Calculated properties

* K3WO3F3 in Pmmn: a learned potential, which relaxed it where DFT didn't MLIP equilibrium volume V_0 17.67 Å^3/atom, MLFF formation energy at the MLFF-optimized geometry -2.634 eV/atom, energy above hull after MLIP-only relaxation 83 meV per atom
* Li3PdGe in P63/mmc: the learned potential PET-MAD, at its own relaxed structure and not DFT's MLIP equilibrium volume V_0 15.87 Å^3/atom, MLFF formation energy at the MLFF-optimized geometry -0.408 eV/atom, energy above hull after MLIP-only relaxation 85 meV per atom
* CuHgO2 in P21/c: a learned potential, which relaxed it where DFT didn't MLIP equilibrium volume V_0 12.58 Å^3/atom, MLFF formation energy at the MLFF-optimized geometry -0.571 eV/atom, energy above hull after MLIP-only relaxation 37 meV per atom
* MgFeAs in P4/nmm: a learned potential, which relaxed it where DFT didn't MLIP equilibrium volume V_0 16.01 Å^3/atom, MLFF formation energy at the MLFF-optimized geometry -0.404 eV/atom, energy above hull after MLIP-only relaxation 79 meV per atom
* CaReO3 in Pnma: a learned potential, which relaxed it where DFT didn't MLIP equilibrium volume V_0 11.62 Å^3/atom, MLFF formation energy at the MLFF-optimized geometry -2.245 eV/atom, energy above hull after MLIP-only relaxation 47 meV per atom
* BaMgHfTe4 in I-4: a learned potential, which relaxed it where DFT didn't MLIP equilibrium volume V_0 37.16 Å^3/atom, MLFF formation energy at the MLFF-optimized geometry -1.155 eV/atom, energy above hull after MLIP-only relaxation 178 meV per atom
* KCo2Ga4 in P4/mmm: the learned potential PET-OMATPES, at its own relaxed structure and not DFT's MLIP equilibrium volume V_0 19.09 Å^3/atom, MLFF formation energy at the MLFF-optimized geometry -0.058 eV/atom, energy above hull after MLIP-only relaxation 172 meV per atom
* KAlTiO4 in Cmc21: a learned potential, which relaxed it where DFT didn't MLIP equilibrium volume V_0 10.77 Å^3/atom, MLFF formation energy at the MLFF-optimized geometry -2.897 eV/atom, energy above hull after MLIP-only relaxation 221 meV per atom
* K2Ti2F9 in I213: a learned potential, which relaxed it where DFT didn't MLIP equilibrium volume V_0 14.51 Å^3/atom, MLFF formation energy at the MLFF-optimized geometry -3.414 eV/atom, energy above hull after MLIP-only relaxation 68 meV per atom
* SrCoSe2O6 in P21/c: a learned potential, which relaxed it where DFT didn't MLIP equilibrium volume V_0 13.54 Å^3/atom, MLFF formation energy at the MLFF-optimized geometry -1.611 eV/atom, energy above hull after MLIP-only relaxation 52 meV per atom
* RbCaZrF7 in C2/c: the learned potential PET-MAD, at its own relaxed structure and not DFT's MLIP equilibrium volume V_0 14.63 Å^3/atom, MLFF formation energy at the MLFF-optimized geometry -3.970 eV/atom, energy above hull after MLIP-only relaxation 8 meV per atom
* Y2Pt3Ge in P63/mmc: a learned potential, which relaxed it where DFT didn't MLIP equilibrium volume V_0 18.05 Å^3/atom, MLFF formation energy at the MLFF-optimized geometry -1.122 eV/atom, energy above hull after MLIP-only relaxation 50 meV per atom